| formula | symmetry | case | functional | remark | result |
|---|---|---|---|---|---|
| SrCo2Ga2 | #139 | - | DFT-HSE06 | - | lowest zone-center optical phonon frequency (negative if imaginary) 114.1 cm-1 |
| SrAl2P2 | #166 | - | DFT-HSE06 | without LO-TO splitting | highest-frequency Γ mode without LO–TO splitting 449 cm-1 |
| As2SSe2 | #166 | - | v2-sregTM | - | directional harmonic mean hole mass ⟨1/mh*⟩⁻¹ 0.255 mₑ |
| AuIn4AlSe8 | #111 | - | DFT-r2SCAN | without LO-TO splitting | highest-frequency Γ mode without LO–TO splitting 358 cm-1 |
| CrCoSe2 | #162 | - | PBEsol+DMFT | - | max. long-lived d moment (PM state) 3.345 Bohr magnetons; largest equal-time local magnetic moment of any d shell 3.578 Bohr magnetons |
| Ta3Rh5 | #65 | +1.6% biaxial strain in the (001) plane, other dimensions held | DFT-HSE06 | without LO-TO splitting | highest-frequency Γ mode without LO–TO splitting 203 cm-1 |
| Au2AgCu | #65 | - | PET-OMAD-S (machine-learned potential) | without LO-TO splitting | highest-frequency Γ mode without LO–TO splitting 199 cm-1 |
| CdZnSSe | #156 | -0.8% biaxial strain in the (0001) plane | DFT-HSE06 | - | cell parameter a 4.060 angstrom; unit cell dimension c 20.24 angstrom; crystallographic density Dx 4.979 g/cc; average nearest-neighbor distance 2.447 angstrom; shortest bond length from Cd to its first coordination sphere 2.519 angstrom; longest Cd bond length in the first coordination shell 2.652 angstrom |